Computed values

orthorhombic La3BiO7 in Cmcm; r²SCAN; B0 135 GPa